r²SCAN predicts that antipolar Pbca-ZrO$_2$ with 6.25% of the host cations replaced by lutetium and 1.56% of the oxygen sites left vacant to compensate (clamped to the polar phase's (001) plane at +2% biaxial strain, in its own lowest orientation, one quasi-random Zr30Lu2O63 cell) (remark: not checked against measurements) has a computed band gap (counting any defect levels) of 3.90 eV.
HSE06 on r2SCAN+rVV10 geometries gives wurtzite GaN with 25% Mg and 8.33% W on the cation sublattice (stress-free, one quasi-random Ga32Mg12W4N48 cell, lowest unconstrained path found for polarization reversal in 48 formula units) a computed band gap (at the transition state) of 1.25 eV.
HSE06 on r2SCAN+rVV10 geometries predicts that wurtzite AlN with 16.7% Zn and 16.7% Zr on the cation sublattice ((0001) film at -3% biaxial strain, one quasi-random Al32Zn8Zr8N48 cell, lowest unconstrained path found for polarization reversal in 48 formula units) has a computed band gap (at the transition state) of 3.31 eV.
HSE06 on r2SCAN+rVV10 geometries gives Ti-doped Pbcn Hf$_{0.5}$Zr$_{0.5}$O$_2$ (12.5 cat.% Ti) (clamped to the polar phase's (001) plane at -2% biaxial strain, in its own lowest orientation, one quasi-random Hf14Zr14Ti4O64 cell) (remark: not checked against measurements) a computed band gap (counting any defect levels) of 5.10 eV.
HSE06 on r2SCAN+rVV10 geometries gives wurtzite ZnO with Be on 25% of the cation sites ((0001) film at +1% biaxial strain, one quasi-random Zn36Be12O48 cell, uniform polarization reversal through the layered hexagonal structure) a computed band gap (at the transition state) of 3.52 eV.
HSE06 on r2SCAN+rVV10 geometries gives polar orthorhombic (Pca21) ZrO$_2$ with Ca on 6.25% of the cation sites and Ta on 12.5% of the cation sites (stress-free, one quasi-random Zr26Ta4Ca2O64 cell) (remark: not checked against measurements) a computed band gap (counting any defect levels) of 5.17 eV.
GGA-PBEsol predicts that non-polar orthorhombic (Pbcn) HfO2 with Ba on 6.25% of the cation sites and Mo on 6.25% of the cation sites (stress-free, one quasi-random Hf28Ba2Mo2O64 cell) (remark: not checked against measurements) has a computed band gap (counting any defect levels) of 2.22 eV.
HSE06 on r2SCAN+rVV10 geometries predicts that wurtzite AlN with Mg on 12.5% of the cation sites and Zr on 12.5% of the cation sites, with the dopants filling adjacent basal planes in turn (stress-free, Al36Mg6Zr6N48 cell, lowest unconstrained path found for polarization reversal in 48 formula units) has a computed band gap (at the transition state) of 3.19 eV.